Calculated properties

1. rutile SnO2, Li substitutional on Sn, charge -3, no free-carrier scattering, 1e20 defects/cm³: PBEsol (partly with r²SCAN force constants) + T-matrix and Boltzmann transport (remark: the same calculation in r2SCAN missed its lab check on dopants that give free carriers; the defect's scattering is probably a little low) lattice thermal conductivity perpendicular to the c axis at 300 K 22.5 W/(m·K), phonon thermal conductivity parallel to the c-axis at T = 300 K 30.2 W/(m·K)
2. amorphous InGaZnO4 of low density (4.75 g/cm³), Zn atom (bonded to 3 O; to 4 O without the defect; 1.77 Å from the defect) at an O vacancy holding one H (charge -1; as H on metal; the missing O was bonded to 1 In, 1 Ga and 1 Zn; nearest metals In at 1.7 Å, Zn at 1.8 Å, Ga at 2.3 Å, In at 3.7 Å and In at 4.2 Å): LAK on r²SCAN geometries (remark: such values missed their lab check; a learned potential made the glass; metals trap two of the electrons, and in HSE06 such forms are almost never as stable as charge +1) ⁶⁷Zn NQCC (C_Q) -11.9 MHz
3. amorphous In-Ga-O with In:Ga = 1:1, Ga atom (bonded to 4 O; 3.24 Å from the defect) at interstitial H (charge -1; as H on metal; nearest metals Ga at 1.6 Å, Ga at 2.5 Å, Ga at 2.5 Å, In at 2.9 Å and Ga at 3.2 Å): r2SCAN (remark: such values missed their lab check; a learned potential made the glass; usually not the lowest form at this charge; the sign means little, as η is near 1) nuclear quadrupole coupling constant C_Q of ⁷¹Ga 31.0 MHz, electric field gradient asymmetry parameter 0.90
4. an isolated pair of neutral F and Ta atoms, lowest electronic state found, classical scattering by the repulsive part of the potential, by centre-of-mass energy: scalar-relativistic Hartree-Fock (remark: not checked against measurements) MTCS at 100 eV 2.93 Å², MTCS at 300 eV 1.82 Å², MTCS at 1000 eV 0.966 Å², MTCS at 3000 eV 0.475 Å²
5. milotaite (PdSbSe), r2SCAN structure: HSE06 ρλ at constant λ 27.8 ×10⁻¹⁶ Ω m²
6. electron-impact ion-pair formation from gas-phase RhH(CO) producing RhH⁻ and CO⁺: PBE0-D3(BJ)//ωB97X-D3(BJ) (remark: not checked against measurements) reaction threshold energy from thermochemistry at 0 K 15.28 eV
7. anatase TiO2 with 2 Sc for Ti and 2 Ta for Ti in 8 formula units, lowest arrangement found, stress-free, space group P-1, the ideal anatase cell's axes a ≤ b: PBEsol (remark: not checked against measurements) lattice parameter a 3.847 Å, b lattice parameter 3.849 Å, lattice constant c 9.885 Å, volume per f.u. 36.59 Å^3, maximum deviation of the cell angles from 90° 0.2 deg
8. gas-phase dissociative electron attachment e⁻ + MgH(vinyl) → Mg(vinyl)⁻ + H: PBE0-D3(BJ)//ωB97X-D3(BJ) (remark: not checked against measurements) reaction threshold energy from thermochemistry at 0 K 1.85 eV
9. amorphous Al2O3 film surface with an areal OH density of 7.2/nm², reaction O-H* + MoCl5 → O-MoCl4* + HCl at a full inhibitor layer of 1-octanethiol (bound by OctSH + OH* → C8H17S* + H2O; 4.5 per nm²), less one molecule per cell,, 1.11 nm² cell: rev-vdW-DF2//r²SCAN+rVV10 (remark: not checked against measurements; one patch of a glass that a learned potential made; the slab has a lower form) reaction energy between isolated reactants and isolated products 1.18 eV
10. the reaction AlCl* → Al* + Cl* on Ni(111): harmonic transition-state theory on rev-vdW-DF2 (remark: this method missed its lab check on barriers) log10 of the rate constant of the forward reaction in s⁻¹ at 200 °C 3.5, log10 of the rate constant of the forward reaction in s⁻¹ at 300 °C 5.1, log10 of the rate constant of the forward reaction in s⁻¹ at 400 °C 6.2, log₁₀(k_−1/s⁻¹), reverse step, per site with θ = 1 for each reacting adsorbate, T = 300 °C 10.4, base-10 logarithm of the reactive sticking coefficient at 300 °C 0.0
11. (CH3)3CN-covered Al-terminated Al3Ta(110), 1.86 nm² cell: RPBE//rev-vdW-DF2 (remark: not checked against measurements; the surface itself rearranges; at best metastable in rev-vdW-DF2; may be far too high, as forms that rebuild the surface were set aside) ΔEf per adsorbate at θ = 5.4 nm⁻² (ref. CH4(g), NH3(g), H2(g)) 6.35 eV
12. BH2Cl on W(110): optB88-vdW//rev-vdW-DF2 (remark: the same calculation in rev-vdW-DF2 missed its lab check on binding energies) adsorption free energy in the harmonic approximation at 200 °C and 10 Pa -1.41 eV, adsorption free energy in the harmonic approximation at 300 °C and 10 Pa -1.14 eV, adsorption free energy in the harmonic approximation at 400 °C and 10 Pa -0.88 eV
13. unsupported (101) nanosheet comprising 5 cationic layers of t-HfO2 (P42/nmc), indexed on a 3.6 × 3.6 × 5.2 Å cell, with 5 H2O taken up on each face per 45 Å² cell: PBEsol on r²SCAN+rVV10 geometries (remark: not checked against measurements; it may have no barrier to the lower form; some molecules are loosely bound and turn easily; sensitive to the arrangement of H; only metastable) magnitude of the vacuum potential step across the slab 0.00 eV
14. thermal ALD of Ni2Si on Ni-terminated δ-Ni2Si(100) (axes b < a < c) from Ni(PF3)4, then SiCl4, then H2, doses: 10 Pa for 2 s then 100 Pa for 10 s then 100 Pa for 10 s, with 5 s purges: a mean-field microkinetic model on RPBE//rev-vdW-DF2 (worse than guessing on published processes) (remark: this model missed its lab check; growth from the precursor alone may be false; no growth of Ni2Si; that may be false, as this functional puts deposition too far uphill) net Ni growth per cycle at 400 °C 0.00 atoms/nm², net Si growth per cycle at 400 °C 0.00 atoms/nm²
15. OCHNCH(O)CO on Cu(111): rev-vdW-DF2 (remark: some starts fell apart, so it may be short-lived) net atoms-in-molecules (AIM) charge of the adsorbate -1.21 e, ΔΦ upon adsorption (1 adsorbate per 0.9 nm²) -0.08 eV, largest harmonic frequency of the adsorbed species 2935 cm⁻¹
16. Si–N bond cleavage by HF at SiF2-NH in the SiF2NH(SiH2NH)2 ring (silicon nitride cluster model) in aqueous solution, 3 further explicit waters, etchant at 1 mol/L, an alternative to the lowest path found, associative path: PBE0-D3(BJ)/SMD//B3LYP-D4 (remark: this method missed its lab check; ωB97M-V's Si-N barriers are far below those from measured etch rates) free energy of activation ΔG_act (25 °C, max. rise from reactants or any prior minimum) 62.1 kJ/mol
17. intermediate of the gas-phase protolysis Si(CH3)3(N(CH3)2) + HI → SiI(CH3)3 + HN(CH3)2, singlet, whose only reacting bonds are the old Si-N and the new H-N: ωB97M-V//ωB97X-D3(BJ) (remark: not checked against measurements) H − H(separated reactants) at 298 K -69.2 kJ/mol
18. ZnS [F-43m], antiphase boundary on (110), after sliding sideways from the ideal structure, repeated every 30 Å: HSE06 on r²SCAN geometries (remark: not checked against measurements) calculated band-gap shrinkage 1.838 eV, ΔEv relative to the perfect crystal 1.431 eV, conduction band minimum relative to that of the pristine bulk -0.407 eV, calculated reference band gap, defect-free bulk 3.376 eV
19. gaseous TeMeCl⁻, doublet, anion of: chloro(methyl)tellurium: ωB97X-D3(BJ) R_Te–C 2.135 Å, R_Te–Cl 2.906 Å, C–Te–Cl angle 80 deg
20. SiO2(101) surface in the α-cristobalite phase with a silanol number of 4.9 OH/nm² (single silanols), etch step (*NH)SiF3 + H2O(g) → *NH2 + SiF3(OH)(g) (H2O breaking the last Si-N back bond), 1.63 nm² cell: r²SCAN+rVV10 Δμ per cell along the outward normal (final minus initial surface, any gaseous product removed) 0.34 e Å
21. Al3Sc [Pm-3m, #221], unsupported 1.18-nm-thick nanosheet with (111) faces, made, 5 atomic layers, with 3.5 N atoms/nm² adsorbed in an ordered layer on the top face, 300 K, current along [1-21]: RPBE on rescaled r²SCAN geometries (remark: not checked against measurements) Sharvin conductance per unit width with EF shifted by -0.2 eV 5.62 G₀/nm, Sharvin conductance per unit width with EF shifted by -0.1 eV 5.48 G₀/nm, Sharvin conductance per unit width with EF shifted by +0.1 eV 4.31 G₀/nm, Sharvin conductance per unit width with EF shifted by +0.2 eV 4.62 G₀/nm
22. gas-phase reaction In(iPr)Cl2 → InCl2 + iPr: ωB97M-V//PBE0-D3(BJ) (remark: not checked against measurements) bond dissociation enthalpy at 298 K 228.9 kJ/mol, ΔG (298 K, 1 bar) 175 kJ/mol, ΔG (500 K, 1 bar) 136 kJ/mol, ΔG (700 K, 1 bar) 98 kJ/mol
23. zircon-type HfSiO4, defect pair of a P substitutional on Si and H in an interstitial position, charge 0, Cs symmetry, local vibrational mode: the 4th highest of 6, mostly of atoms other than the defect's H and P, in a phonon gap: r2SCAN (remark: its lab check passed, but had no case like this) Δω_harm (¹⁶O → ¹⁸O at an O site 1.63 Å from the defect P) -21.3 cm⁻¹
24. Ir(111), with a quarter layer of O in fcc hollows (2×2), surface Ir atom (bonded to 9 Ir, and to C of the adsorbate; 1.2 Å below the adsorbate-free surface's top heavy atom) beside reacted ZnMe2 (split into CH3Zn (on Ir) and CH3 (on Ir)), coverage 0.98 per nm²: RPBE ΔSCF on r²SCAN+rVV10 geometries (remark: its lab check passed, but had no case like this; other products may be lower) iridium 4f7/2 electron binding energy below the Fermi level after calibration against a single experimental peak 60.37 eV, Ir 4f7/2 binding energy shift relative to the substrate peak -0.44 eV
25. H-terminated Si(100)-(2×1) (one H per dimer atom), Si atom (in H2ISi; bonded to 2 H and I, and to Si of the surface) of the adsorbed product of the step Si-H* + SiH2I2 → Si-SiH2I* + HI, coverage 0.85 per nm²: HSE06 ΔSCF on r²SCAN+rVV10 geometries (remark: not checked against measurements; the product may have lower forms) ΔBE(Si 2p3/2) vs. Si bonded to 2 H and 2 I in SiH2I2(g) -2.65 eV
26. gas-phase reaction AlHI2 → AlHI + I: CCSD(T)//PBE0-D3(BJ) (remark: not checked against measurements) reaction enthalpy ΔrH at T = 298 K 338.3 kJ/mol
27. the first transition state in the aqueous cleavage of the Si-N bond of Si(NH2)3-N(CH3)2 (a cluster model of SiCN) by HF, 3 further explicit waters, etchant at 1 mol/L, associative path; at this point: Si-F forms: B3LYP-D4/C-PCM Si–N(leaving group) distance 1.899 Å, magnitude of the imaginary vibrational frequency 146 cm⁻¹, Si···F distance for the bond being formed 2.279 Å, attack angle relative to the bond to the leaving group 75 deg
28. amorphous WO3 slab with a surface OH density of 4.1 per nm², modeling the native oxide on tungsten, reaction O-H* + MoOF4 → O-MoOF3* + HF, 1.46 nm² cell: HSE06-D3(BJ)//r²SCAN+rVV10 (remark: not checked against measurements; one patch of a glass that a learned potential made) E(adsorbed products) − E(separated reactants) -0.58 eV, reaction energy between isolated reactants and isolated products 0.26 eV, ΔE_rxn (separated reactants → separated products, surface annealed) -0.19 eV, desorption energy of the gaseous by-product 0.84 eV
29. 4H-SiC [P63mc], O on C's site next to O on C's site, 4H polytype, charge -1, spin 1/2, on the hexagonal site of C and the hexagonal site of C, about C1 symmetry, nucleus: O with 3 Si at 1.67 to 1.92 Å, part of the defect, 1.86 Å from the atom with the most spin: DD-PBE0 on HSE06 geometries isotropic ¹⁷O HFCC -8.25 MHz, electron–nuclear dipolar coupling constant T for ¹⁷O (A∥ = A_iso + 2T) -3.90 MHz, ¹⁷O NQCC 3.79 MHz, ∫(ρ↑ − ρ↓) dV over the atom's Voronoi cell 0.028 electrons
30. Mo(110) under a methylated silica monolayer that faces it with 2 metal-bound oxygens and 2 hydroxyl groups per Si8O12 cell, a model of a low-k dielectric: rev-vdW-DF2 (remark: not checked against measurements; an idealized interface) energy gained as the hydroxylated monolayer bonds to the metal and releases H2 (positive if favorable) 0.682 J/m²
31. non-crystalline In–Ga–Zn oxide with [In]:[Ga]:[Zn] = 3:1:2, O atom (bonded to 1 In and 3 Zn at 1.99 to 2.08 Å), defect-free, quenched sample 6: r²SCAN with semicore states (remark: such values missed their lab check; a learned potential made the glass; the sign means little, as η is near 1) C_Q(¹⁷O) 2.38 MHz
32. gaseous GeMe2(tBu), name: (tert-butyl)dimethylgermanium: ωB97M-V//ωB97X-D3(BJ) Ge 4p contribution to the orbital from which the electron is removed in vertical ionisation 65 %, C 2p contribution to the orbital from which the electron is removed in vertical ionisation 13 %, Ge 4s contribution to the orbital from which the electron is removed in vertical ionisation 10 %, H 1s contribution to the orbital from which the electron is removed in vertical ionisation 8 %, root-mean-square orbital radius r_rms of the electron removed by vertical ionization 1.9 Å